PBEsol ΔSCF on HSE06 geometries gives a Si atom (bonded to 3 Si at 2.35 to 2.45 Å; 2.4 Å from the defect's centre; 3.3 Å into the Si from the interface) at a Si vacancy (charge -1; spin moment 1 μB; 1.8 Å into the Si from the interface) in a stack of (001)Si/Si4O5N2 structure (remark: atoms' shifts narrowly missed their lab check; one small model of the interface; the frozen core made Si's shifts 12% too large in test molecules) an initial-state term of ΔE_B(Si 2p) relative to the same atom in the defect-free model of -0.84 eV and a final-state (screening) contribution to the Si 2p binding energy shift relative to the same atom in the defect-free structure of -0.29 eV.

r2SCAN+rVV10 predicts that (Mg, Hf)-codoped wurtzite AlN (12.5% and 12.5% of cation sites, respectively) with the dopants ordered into continuous columns parallel to c (stress-free, Al36Mg6Hf6N48 cell, single domain) (remark: not checked against measurements) has an elastic modulus C11 of 339 GPa, an elastic modulus C12 of 145 GPa, an elastic modulus C13 of 117 GPa, an elastic modulus C33 of 289 GPa and an elastic modulus C44 of 110 GPa.

r2SCAN+rVV10 predicts that the reaction Si-H + H2O → Si-OH + H2 of one molecule with one Si-H bond in hydrogenated a-SiC containing 42 atom % H (Si40C44H60 supercell) (at one 1.48 Å bond picked as typical, with the attacked Si bonded to H at 1.48, C at 1.87, C at 1.89 and C at 1.90 Å, and the leaving H to 1 Si, in the product) (remark: the glass is a bond-switching model) has a QTAIM charge of the attacked Si center of 2.88 e and a Bader charge on the O atom of the molecule of -1.46 e.

rev-vdW-DF2 gives Al(iPr-amd)Cl2 adsorbed on Al-terminated θ-CuAl2(001) (iPr-amd: N,N'-diisopropylacetamidinate) a change in zero-point vibrational energy (ZPVE) upon adsorption of -0.01 eV, a net charge of the adsorbed species by Bader analysis of -1.92 e, a work function shift on adsorption at 1 adsorbate per 1.83 nm² of -0.45 eV and a maximum harmonic vibrational wavenumber of the adsorbate of 3040 1/cm.

PBE0-D3(BJ)//ωB97X-D3(BJ) predicts that gaseous IrF2(NH2) (name: amidodifluoroiridium) has an electronic energy of the triplet state with respect to the singlet state of 0.15 eV.

HSE06 on r2SCAN geometries gives a Zn atom (bonded to 3 O; to 4 O without the defect; 3.77 Å from the defect) at interstitial H (charge -1; as a hydroxyl; nearest metals Ga at 2.4 Å, Ga at 2.5 Å, Zn at 2.5 Å, Zn at 2.7 Å and In at 2.9 Å) in low-density non-crystalline InGaZnO4 (mass density 5.53 g/cm³) (remark: such values missed their lab check; a learned potential made the glass; metals trap two of the electrons, and in HSE06 such forms are almost never as stable as charge +1; includes a lasting rearrangement of the glass) an electric quadrupole interaction constant C_Q(⁶⁷Zn) of 44.1 MHz.

r2SCAN+rVV10//rev-vdW-DF2 gives the solid phase of GeF4 (molecular crystal, space group I-43m, 1 formula unit per primitive cell) (remark: the same calculation in rev-vdW-DF2 missed its lab check on differences between like compounds) a magnitude of the static lattice energy (vibrations neglected) of 53.7 kJ mol⁻¹ and a ΔH_sub(298 K) of 48.8 kJ mol⁻¹.

DFT-r2SCAN predicts that Ru solute at the Cu Σ5(310)[001] STGB (fcc) (substituting for Cu, 1.24 solute atoms per nm²) (remark: the functionals differ on the solute's moment) has a magnetic moment of the Ru solute of 1.21 μ_B.

RPBE//r2SCAN+rVV10 predicts that the reaction Hf* + F* + H(Me2amd)(g) → Hf(Me2amd)* + HF(g) (Me2amd = N,N'-dimethylacetamidinate) at a top Hf atom (originally bonded to 5 F and 1 O) on amorphous HfO2 with 6.7 F/nm² (1.19 nm² cell) (remark: not checked against measurements; one patch of a glass that a learned potential made; the surface is metastable, as it has a lower form) has a reaction energy of ligand uptake of 0.83 eV.

PBE0-D3(BJ)//ωB97X-D3(BJ) gives gaseous Mo(CO) (name: carbonylmolybdenum) a vertical ionisation energy (VIE) of 6.81 eV and an IE_ad of 6.46 eV.

r2SCAN ΔSCF gives an O atom (bonded to 3 Hf at 2.10 to 2.21 Å and 1 Ti at 2.23 Å; 2.1 Å into the monoclinic HfO2(010) from the electrode's outer plane) in a stack of monoclinic HfO2(010) between TiN(001) electrodes (remark: atoms' shifts narrowly missed their lab check; one small model of the interface; the stack has a lower, rebuilt form; the shift's zero is unsure by a few tenths of an eV) an O 1s binding energy shift relative to the average in monoclinic HfO2(010) at 3 to 5.5 Å from the metal of 0.22 eV.

detailed balance with unit sticking on rev-vdW-DF2 predicts that PF3(ads) on RuAl(100) with Al termination (remark: this method missed its lab check on binding energies; an adsorbate has partly split; some starts fell apart, so it may be short-lived) has a log10(k_des/s⁻¹) at 200 °C of -2.9, a log10(k_des/s⁻¹) at 300 °C of 0.4 and a log10(k_des/s⁻¹) at 400 °C of 2.6.